DFT (r2SCAN) run on HfTiGe₂Si₂(110) [F222, No. 22], 8.6-Å-thick slab finished: average DOS within approximately ±0.2 eV of the Fermi level = 0.509 states/eV per atom
r2SCAN+D3(BJ) run on Cu₃Sn, film, in (0001) orientation,, ~9 Å thick, outermost Sn replaced by Au (remark: doubtful) finished: average DOS within approximately ±0.2 eV of the Fermi level = 0.260 states/eV per atom
vdW-DF run on Ag₃Zn(111) [Pm3̄m, No. 221], 6.9-Å-thick slab finished: average DOS within approximately ±0.2 eV of the Fermi level = 0.322 states/eV per atom
DFT-PBEsol run on Cu₂MnSn(100) [Ama2, No. 40], 8.5-Å-thick slab (remark: not the ground state) finished: average DOS within approximately ±0.2 eV of the Fermi level = 0.706 states/eV per atom, spin polarization near the Fermi level = -32.01 %, max. atomic spin moment m_s = 3.458 Bohr magnetons
DFT-PBEsol run on CuAuTe(010) [Cmcm, No. 63], 13.3-Å-thick slab finished: average DOS within approximately ±0.2 eV of the Fermi level = 0.271 states/eV per atom
DFT-PBEsol run on BiPd [P6₃/mmc, No. 194] finished: average DOS within approximately ±0.2 eV of the Fermi level = 0.478 states/eV per atom, avg. Fermi velocity v_F = 8.554 10⁵ m/s
DFT-PBE run on NbMn, film, in (010) orientation,, t_film ≈ 11 Å, surface ∥ parent {110}_cubic, outermost Mn → Fe finished: average DOS within approximately ±0.2 eV of the Fermi level = 1.004 states/eV per atom, spin polarization near the Fermi level = 18.06 %, max. atomic spin moment m_s = 1.599 Bohr magnetons
revPBE run on Hf₂NbN₃(001) [Immm, No. 71], 4.7-Å-thick slab finished: average DOS within approximately ±0.2 eV of the Fermi level = 0.672 states/eV per atom
DFT-PBEsol run on In₂GaTe₂Se(112̄0) [P3m1, No. 156], 6.3-Å-thick slab finished: average DOS within approximately ±0.2 eV of the Fermi level = 0.188 states/eV per atom
DFT-PBEsol run on FeB-type YNi(010), 6.1-Å-thick slab finished: average DOS within approximately ±0.2 eV of the Fermi level = 0.671 states/eV per atom
DFT-PBE run on Ni₂AsI, film, in (112̄0) orientation,, thickness: approx. 8 Å, indexing: ordered cell, substitution: Br for outermost I finished: average DOS within approximately ±0.2 eV of the Fermi level = 0.788 states/eV per atom
PBE+D3(BJ) run on W₃MoSTe₇ [Pm, No. 6], two-dimensional crystal, number of layers: 2 finished: average DOS within approximately ±0.2 eV of the Fermi level = 0.275 states/eV per atom
DFT (r2SCAN) run on Li₃Ag(110) [Fm3̄m, No. 225], 11.3-Å-thick slab (remark: doubtful) finished: average DOS within approximately ±0.2 eV of the Fermi level = 0.399 states/eV per atom
DFT (r2SCAN) run on TiTaCoAl₃ [Amm2, No. 38] finished: average DOS within approximately ±0.2 eV of the Fermi level = 0.400 states/eV per atom
MS2 run on 3R-TaS2 [R3m] finished: average DOS within approximately ±0.2 eV of the Fermi level = 0.773 states/eV per atom, avg. Fermi velocity v_F = 2.597 10⁵ m/s
DFT (r2SCAN) run on CoCuAl(100) [I4mm, No. 107], 5.7-Å-thick slab finished: average DOS within approximately ±0.2 eV of the Fermi level = 0.914 states/eV per atom
DFT (LDA) run on FeCoNi₂(110) [Pmmm, No. 47], 6.0-Å-thick slab finished: average DOS within approximately ±0.2 eV of the Fermi level = 1.002 states/eV per atom, spin polarization near the Fermi level = -68.91 %, max. atomic spin moment m_s = 2.727 Bohr magnetons
WC run on Cu(001) [Fm3̄m, No. 225], 8.9-Å-thick slab finished: average DOS within approximately ±0.2 eV of the Fermi level = 0.321 states/eV per atom
DFT-PBEsol run on SrSnP [P4/nmm] finished: average DOS within approximately ±0.2 eV of the Fermi level = 0.267 states/eV per atom
DFT-PBE run on B2 NiAl(110), 6.1-Å-thick slab finished: average DOS within approximately ±0.2 eV of the Fermi level = 0.503 states/eV per atom
DFT-PBEsol run on Zr₃Ga₂(100) [P4/mbm, No. 127], 7.3-Å-thick slab finished: average DOS within approximately ±0.2 eV of the Fermi level = 1.424 states/eV per atom
PW91 run on Li₂MgTl [Fm3̄m, No. 225] finished: average DOS within approximately ±0.2 eV of the Fermi level = 0.289 states/eV per atom, avg. Fermi velocity v_F = 10.93 10⁵ m/s
DFT (LDA) run on Si₃C(110) [Imm2, No. 44], 9.7-Å-thick slab finished: average DOS within approximately ±0.2 eV of the Fermi level = 0.161 states/eV per atom
vdW-DF-cx run on Co₂PdNi₂ [I4mm, No. 107] finished: average DOS within approximately ±0.2 eV of the Fermi level = 1.145 states/eV per atom, spin polarization near the Fermi level = -73.50 %, max. atomic spin moment m_s = 1.672 Bohr magnetons
r2SCAN+rVV10 run on η-AuSn₄ [Ccce, No. 68] finished: average DOS within approximately ±0.2 eV of the Fermi level = 0.411 states/eV per atom
DFT-PBEsol run on TiVCN(110) [P4/mmm, No. 123], 4.1-Å-thick slab finished: average DOS within approximately ±0.2 eV of the Fermi level = 0.513 states/eV per atom
DFT (LDA) run on NbSSe [R3m, No. 160], two-dimensional crystal, 1 ML finished: average DOS within approximately ±0.2 eV of the Fermi level = 0.911 states/eV per atom
DFT (r2SCAN) run on HfTi₂N₃(110) [I4/mmm, No. 139], 8.7-Å-thick slab finished: average DOS within approximately ±0.2 eV of the Fermi level = 0.463 states/eV per atom
DFT (LDA) run on orthorhombic Cu₂GeSe₃(010) [Imm2, No. 44], 17.8-Å-thick slab (remark: doubtful) finished: average DOS within approximately ±0.2 eV of the Fermi level = 0.165 states/eV per atom
DFT (r2SCAN) run on MoSiC₂ [P3m1, No. 156] finished: average DOS within approximately ±0.2 eV of the Fermi level = 0.285 states/eV per atom, avg. Fermi velocity v_F = 3.630 10⁵ m/s
PBE+U run on PtCoO₂(112̄0) [R3̄m, No. 166], 5.6-Å-thick slab finished: average DOS within approximately ±0.2 eV of the Fermi level = 0.329 states/eV per atom
DFT-PBE run on AuAlSn₂(112̄0) [P3̄m1, No. 164], 4.5-Å-thick slab finished: average DOS within approximately ±0.2 eV of the Fermi level = 0.361 states/eV per atom